DFT results

Compound	Theory	Remark	Reaction barrier measured from the adsorbed reactant [eV]
elementary step MoO2Br* + * → MoO2* + Br* on Mo(110)	optB88-vdW//rev-vdW-DF2	the same calculation in rev-vdW-DF2 missed its lab check; an earlier saddle may be higher	0.27
the reaction CH3CH2C(C)(O)CHCC* → CH3CH2C(C)O* + CHCC* on Ru(10-15)	r²SCAN+rVV10//rev-vdW-DF2	the same calculation in rev-vdW-DF2 missed its lab check	0.95